{"formula": "Ca3Ni8Pd", "sg": "R-3m", "xc": "r²SCAN", "G-modulus [GPa]": 51.3, "modulus of elasticity [GPa]": 134, "negative ratio of transverse to axial strain": 0.31, "ρ [g/cm³]": 6.57, "bulk modulus B [GPa]": 115, "universal elastic anisotropy index": 0.25}
{"formula": "Zr6CrI12", "sg": "R-3", "xc": "r²SCAN+rVV10", "G-modulus [GPa]": 16.2, "modulus of elasticity [GPa]": 38.9, "negative ratio of transverse to axial strain": 0.20, "ρ [g/cm³]": 5.46, "bulk modulus B [GPa]": 21.4, "universal elastic anisotropy index": 0.09}
{"formula": "Sn12Pd4Y", "sg": "Im-3", "xc": "r²SCAN", "G-modulus [GPa]": 13.5, "modulus of elasticity [GPa]": 38.3, "negative ratio of transverse to axial strain": 0.42, "ρ [g/cm³]": 7.69, "bulk modulus B [GPa]": 79.6, "universal elastic anisotropy index": 1.3}
{"formula": "Sc4GaAl3", "sg": "R-3m", "xc": "r²SCAN", "G-modulus [GPa]": 43.8, "modulus of elasticity [GPa]": 111, "negative ratio of transverse to axial strain": 0.27, "ρ [g/cm³]": 3.61, "bulk modulus B [GPa]": 81.7, "universal elastic anisotropy index": 6.4}
{"formula": "Cu4HfS4", "sg": "I-42m", "xc": "r²SCAN", "G-modulus [GPa]": 36.4, "modulus of elasticity [GPa]": 94.7, "negative ratio of transverse to axial strain": 0.30, "ρ [g/cm³]": 5.69, "bulk modulus B [GPa]": 80.0, "universal elastic anisotropy index": 0.20}
{"formula": "Sn2FeSc8", "sg": "Immm", "xc": "r²SCAN", "G-modulus [GPa]": 40.3, "modulus of elasticity [GPa]": 101, "negative ratio of transverse to axial strain": 0.25, "ρ [g/cm³]": 4.49, "bulk modulus B [GPa]": 68.3, "universal elastic anisotropy index": 0.18}
{"formula": "Zn7IrLa2", "sg": "P-4m2", "xc": "r²SCAN", "G-modulus [GPa]": 19.6, "modulus of elasticity [GPa]": 54.6, "negative ratio of transverse to axial strain": 0.39, "ρ [g/cm³]": 8.07, "bulk modulus B [GPa]": 82.6, "universal elastic anisotropy index": 0.23}
{"formula": "MgY3C3", "sg": "Pmma", "xc": "r²SCAN+rVV10", "G-modulus [GPa]": 46.6, "modulus of elasticity [GPa]": 115, "negative ratio of transverse to axial strain": 0.23, "ρ [g/cm³]": 4.07, "bulk modulus B [GPa]": 71.7, "universal elastic anisotropy index": 0.14}